1. Li6Mg2Ta5Sb5O30 in P1, No. 1: r²SCAN volume 10.9 Å³/atom
2. NaLa3In2Se8 in Cmc2_1, No. 36: r²SCAN volume 26.9 Å³/atom
3. Pb2Si3O6(TeO3)2 in P2_13, No. 198: r²SCAN volume 14.2 Å³/atom
4. KY2S3 in P-3m1, No. 164: r²SCAN volume 24.1 Å³/atom